Computed values

rhombohedral Na₃AlF₆ (R3) by r²SCAN+rVV10 → energy of formation -3.42 eV per atom [expt.: Na3AlF6 (cryolite, monoclinic, P21/c): formation enthalpy = -3297 kJ/mol (298 K)]
monoclinic RbHClF (Cm) by PBEsol → energy of formation -1.84 eV per atom
monoclinic Pb₂CuIn₃Se₇ (Cm) by r2SCAN → energy of formation -0.59 eV per atom
tetragonal LiZnPS₄ (I4̄) by r²SCAN+rVV10 → energy of formation -0.77 eV per atom
BaTi(BO3)2 (R-3m) by r2SCAN → energy of formation -3.05 eV per atom
tetragonal Th₃In (P4₁22) by r2SCAN → energy of formation -0.13 eV per atom
rock-salt NiO by r²SCAN+U → energy of formation -1.23 eV per atom [expt.: formation enthalpy = -240.6 kJ/mol (298 K, composition NiO1.005)]
orthorhombic CaPdSn₂ (Cmcm) by r2SCAN → energy of formation -0.69 eV per atom